Computed values

At the finite-field PBEsol level, those unreacted O-H bonds that were held in place (2 per cell) around the step O-H* + MoO2Cl2 → O-MoO2Cl* + HCl on hydroxylated monoclinic ZrO2(-111), with 4.5 bridging OH per nm² (1.3 nm² cell) (remark: not checked against measurements; each bond is taken as a local mode) shows a summed infrared intensity of their stretches (before the step, field normal to the surface) of 8 km/mol.